Calculated properties

MnZrSe₃ in P2₁/m / r2SCAN+rVV10 / hole effective mass m_h* at 14° to the [101̄] axis: 0.38 m₀ / hole mass along the b-axis: 0.88 m₀ / hole effective mass m_h* at 6° to the [101] axis: 2.0 m₀